Simulation summary

Compound; Symmetry; System; Functional; Remark; Defect formation enthalpy ΔH_f [eV]
ordered SnS₁.₅Te₀.₅; Ima2; Va(S) (q = 0) defect (site 1 of 2), 24-atom cell, from the pure elements; LAK; doubtful: it includes the strain energy of another functional's geometry; 1.4
Cd8S7Se; Cmmm; neutral Cd vacancy (site 4 of 4), 32-atom cell, from the pure elements; LDA; doubtful: it includes the strain energy of another functional's geometry; 2.6